monoclinic ZrO$_2$ (P21/c), unstrained by r²SCAN+rVV10 => average dynamical charge of Zr, Born (transverse) 5.30 e, average dynamical charge of O, Born (transverse) -2.65 e